{"compound": "AgLaBaS3", "space_group": "Cmcm, #63", "method": "HSE06", "clamped-ion dielectric permittivity ε(∞)": 5.52, "optical index n": 2.35, "Δn": 0.141, "normal-incidence reflectivity from ε_∞": 0.162, "α_e [Å³ per formula unit]": 22.3}
{"compound": "PdNd2BaO5", "space_group": "P4/mbm, #127", "method": "r2SCAN", "clamped-ion dielectric permittivity ε(∞)": 5.20, "lattice contribution to the static dielectric constant": 18.5, "optical index n": 2.28, "Δn": 0.104, "normal-incidence reflectivity from ε_∞": 0.152, "α_e [Å³ per formula unit]": 18.9}
{"compound": "MnSb4S7", "space_group": "C2/m, #12", "method": "HSE06", "clamped-ion dielectric permittivity ε(∞)": 12.1, "optical index n": 3.48, "Δn": 1.074, "normal-incidence reflectivity from ε_∞": 0.307, "α_e [Å³ per formula unit]": 53.3}
{"compound": "tetragonal BiLaOS2", "method": "r²SCAN and r²SCAN+rVV10", "remark": "has imaginary modes", "clamped-ion dielectric permittivity ε(∞)": 11.7, "optical index n": 3.42, "Δn": 1.157, "normal-incidence reflectivity from ε_∞": 0.299, "α_e [Å³ per formula unit]": 21.2, "maximum polar-mode LO frequency ω_LO [cm^-1]": 549}
{"compound": "Ba2MgAsP", "space_group": "Cmc21", "method": "r²SCAN and r²SCAN+rVV10", "clamped-ion dielectric permittivity ε(∞)": 7.81, "lattice contribution to the static dielectric constant": 7.61, "optical index n": 2.79, "Δn": 0.112, "normal-incidence reflectivity from ε_∞": 0.224, "α_e [Å³ per formula unit]": 25.9}
{"compound": "C4H4CuN3O3", "space_group": "Pnma", "method": "HSE06", "clamped-ion dielectric permittivity ε(∞)": 3.45, "optical index n": 1.86, "Δn": 0.554, "normal-incidence reflectivity from ε_∞": 0.090, "α_e [Å³ per formula unit]": 16.1}
{"compound": "Sn3GeSe4", "space_group": "Pm, #6", "method": "r²SCAN and r²SCAN+rVV10", "clamped-ion dielectric permittivity ε(∞)": 14.7, "lattice contribution to the static dielectric constant": 13.9, "optical index n": 3.83, "Δn": 0.268, "normal-incidence reflectivity from ε_∞": 0.344, "α_e [Å³ per formula unit]": 41.2}
{"compound": "LaB2O4F", "space_group": "Pbca", "method": "HSE06", "clamped-ion dielectric permittivity ε(∞)": 2.83, "optical index n": 1.68, "Δn": 0.109, "normal-incidence reflectivity from ε_∞": 0.065, "α_e [Å³ per formula unit]": 8.65}
{"compound": "PdCs3H5", "space_group": "P4/mbm, #127", "method": "HSE06", "clamped-ion dielectric permittivity ε(∞)": 3.13, "optical index n": 1.77, "Δn": 0.051, "normal-incidence reflectivity from ε_∞": 0.077, "α_e [Å³ per formula unit]": 20.7}
{"compound": "Co3Zn2O8", "space_group": "P63mc, #186", "method": "HSE06", "clamped-ion dielectric permittivity ε(∞)": 7.20, "optical index n": 2.68, "Δn": 0.712, "normal-incidence reflectivity from ε_∞": 0.209, "α_e [Å³ per formula unit]": 20.5}
{"compound": "double perovskite TaNdSr2O6", "method": "HSE06", "clamped-ion dielectric permittivity ε(∞)": 3.89, "optical index n": 1.97, "Δn": 0.013, "normal-incidence reflectivity from ε_∞": 0.107, "α_e [Å³ per formula unit]": 17.3}
{"compound": "NiBa2F6", "space_group": "I4/mmm, #139", "method": "HSE06", "clamped-ion dielectric permittivity ε(∞)": 2.48, "optical index n": 1.58, "Δn": 0.013, "normal-incidence reflectivity from ε_∞": 0.050, "α_e [Å³ per formula unit]": 10.6}
{"compound": "Zn2K2Si8O19", "space_group": "C2, #5", "method": "r2SCAN", "clamped-ion dielectric permittivity ε(∞)": 2.48, "lattice contribution to the static dielectric constant": 3.26, "optical index n": 1.57, "Δn": 0.010, "normal-incidence reflectivity from ε_∞": 0.050, "α_e [Å³ per formula unit]": 32.8}
{"compound": "InCs6As3", "space_group": "P21/m, #11", "method": "r²SCAN and r²SCAN+rVV10", "clamped-ion dielectric permittivity ε(∞)": 6.55, "lattice contribution to the static dielectric constant": 6.26, "optical index n": 2.56, "Δn": 0.307, "normal-incidence reflectivity from ε_∞": 0.192, "α_e [Å³ per formula unit]": 60.5}
{"compound": "MoMgF5", "space_group": "C2/c, #15", "method": "HSE06", "clamped-ion dielectric permittivity ε(∞)": 2.22, "optical index n": 1.49, "Δn": 0.022, "normal-incidence reflectivity from ε_∞": 0.039, "α_e [Å³ per formula unit]": 6.52}
{"compound": "HfNF", "space_group": "P21/c, #14", "method": "r2SCAN", "clamped-ion dielectric permittivity ε(∞)": 5.18, "lattice contribution to the static dielectric constant": 16.0, "optical index n": 2.28, "Δn": 0.595, "normal-incidence reflectivity from ε_∞": 0.152, "α_e [Å³ per formula unit]": 5.17}
{"compound": "NaLiNiPO4F", "space_group": "P21/c, #14", "method": "r²SCAN+U and HSE06", "clamped-ion dielectric permittivity ε(∞)": 2.58, "lattice contribution to the static dielectric constant": 4.41, "optical index n": 1.61, "Δn": 0.028, "normal-incidence reflectivity from ε_∞": 0.054, "α_e [Å³ per formula unit]": 7.83}
{"compound": "BaSr2CaSb2O", "space_group": "I4mm", "method": "HSE06", "clamped-ion dielectric permittivity ε(∞)": 7.28, "optical index n": 2.70, "Δn": 0.061, "normal-incidence reflectivity from ε_∞": 0.211, "α_e [Å³ per formula unit]": 34.8}
{"compound": "ScSiSe3", "space_group": "R-3, #148", "method": "HSE06", "clamped-ion dielectric permittivity ε(∞)": 6.63, "optical index n": 2.58, "Δn": 0.506, "normal-incidence reflectivity from ε_∞": 0.194, "α_e [Å³ per formula unit]": 18.9}
{"compound": "SnSrBaO4", "space_group": "Cmcm, #63", "method": "HSE06", "clamped-ion dielectric permittivity ε(∞)": 3.67, "optical index n": 1.92, "Δn": 0.028, "normal-incidence reflectivity from ε_∞": 0.099, "α_e [Å³ per formula unit]": 12.3}
{"compound": "In2ZnTe2Se2", "space_group": "C2, #5", "method": "r²SCAN and r²SCAN+rVV10", "clamped-ion dielectric permittivity ε(∞)": 7.90, "lattice contribution to the static dielectric constant": 3.22, "optical index n": 2.81, "Δn": 0.146, "normal-incidence reflectivity from ε_∞": 0.226, "α_e [Å³ per formula unit]": 35.2}
{"compound": "C10H8MnO6", "space_group": "C2/c, #15", "method": "r²SCAN+rVV10 and HSE06", "clamped-ion dielectric permittivity ε(∞)": 2.78, "lattice contribution to the static dielectric constant": 1.37, "optical index n": 1.67, "Δn": 0.274, "normal-incidence reflectivity from ε_∞": 0.063, "α_e [Å³ per formula unit]": 22.4}
{"compound": "BaLa2CrO5", "space_group": "Immm", "method": "HSE06", "clamped-ion dielectric permittivity ε(∞)": 4.37, "optical index n": 2.09, "Δn": 0.036, "normal-incidence reflectivity from ε_∞": 0.124, "α_e [Å³ per formula unit]": 18.1}
{"compound": "V2ErNa3O8", "space_group": "P21/c, #14", "method": "HSE06", "clamped-ion dielectric permittivity ε(∞)": 3.11, "optical index n": 1.76, "Δn": 0.042, "normal-incidence reflectivity from ε_∞": 0.076, "α_e [Å³ per formula unit]": 18.6}
{"compound": "ordered inverse spinel magnesium orthotitanate", "method": "r2SCAN", "clamped-ion dielectric permittivity ε(∞)": 3.79, "lattice contribution to the static dielectric constant": 11.1, "optical index n": 1.95, "Δn": 0.027, "normal-incidence reflectivity from ε_∞": 0.103, "α_e [Å³ per formula unit]": 8.62, "experiment": "Mg2TiO4 (cubic, Fd-3m): refractive index = 1.959 (at 589 nm)"}
{"compound": "KYb(BH4)4", "space_group": "C2/c", "method": "r²SCAN and HSE06", "clamped-ion dielectric permittivity ε(∞)": 2.28, "optical index n": 1.51, "Δn": 0.002, "normal-incidence reflectivity from ε_∞": 0.041, "α_e [Å³ per formula unit]": 17.7, "maximum polar-mode LO frequency ω_LO [cm^-1]": 2592}
{"compound": "Cs3V2Cl9", "space_group": "P63/mmc", "method": "r²SCAN+U+rVV10 and HSE06", "clamped-ion dielectric permittivity ε(∞)": 3.00, "lattice contribution to the static dielectric constant": 2.49, "optical index n": 1.73, "Δn": 0.010, "normal-incidence reflectivity from ε_∞": 0.072, "α_e [Å³ per formula unit]": 37.9}
{"compound": "SiO2", "space_group": "P6222", "method": "HSE06", "clamped-ion dielectric permittivity ε(∞)": 2.24, "optical index n": 1.50, "Δn": 0.006, "normal-incidence reflectivity from ε_∞": 0.039, "α_e [Å³ per formula unit]": 2.85, "experiment": "refractive index = 1.54 (high (β) quartz, at 589 nm, mean over directions, high-temperature form), size of the birefringence = 0.0076 (high quartz (α-quartz in the source's naming), high-temperature phase, stable above 575 C); SiO2 (amorphous): electronic permittivity = 2.25"}
{"compound": "Pr4Si3S12", "space_group": "R3c, #161", "method": "HSE06", "clamped-ion dielectric permittivity ε(∞)": 5.93, "optical index n": 2.44, "Δn": 0.011, "normal-incidence reflectivity from ε_∞": 0.175, "α_e [Å³ per formula unit]": 64.0}
{"compound": "Co2Ca3O6", "space_group": "C2/c, #15", "method": "r²SCAN+U and HSE06", "clamped-ion dielectric permittivity ε(∞)": 4.70, "lattice contribution to the static dielectric constant": 12.7, "optical index n": 2.17, "Δn": 0.370, "normal-incidence reflectivity from ε_∞": 0.136, "α_e [Å³ per formula unit]": 16.2}
{"compound": "Pd2MgF8", "space_group": "C2/m, #12", "method": "r²SCAN and HSE06", "clamped-ion dielectric permittivity ε(∞)": 3.18, "lattice contribution to the static dielectric constant": 3.02, "optical index n": 1.78, "Δn": 0.279, "normal-incidence reflectivity from ε_∞": 0.079, "α_e [Å³ per formula unit]": 13.6}
{"compound": "ZrO5Se", "space_group": "C2/c, #15", "method": "r2SCAN", "clamped-ion dielectric permittivity ε(∞)": 3.43, "optical index n": 1.85, "Δn": 0.279, "normal-incidence reflectivity from ε_∞": 0.089, "α_e [Å³ per formula unit]": 11.1, "maximum polar-mode LO frequency ω_LO [cm^-1]": 1004}